DFT results

- gaseous NiH(dmamp)⁻, doublet, anion of: (1-dimethylamino-2-methyl-2-propoxo)hydridonickel: ωB97X-D3(BJ) Hirshfeld charge of the nickel atom -0.19 e, Hirshfeld charge on the terminal H atom bonded to the central Ni -0.27 e, Hirshfeld charge on the 1-dimethylamino-2-methyl-2-propoxo ligand -0.54 e, Hirshfeld ρs(Ni) 0.97, Hirshfeld ρs of the terminal H at the central Ni -0.01, Hirshfeld spin population on the 1-dimethylamino-2-methyl-2-propoxo ligand 0.04